Simulation summary

Al in Fm-3m, V on Al's site at the coherent twin boundary on (111); DFT-r2SCAN; magnetic moment of V (on the site nearest the fault plane): 1.46 μB; magnetic moment of V (far from the fault): 1.55 μB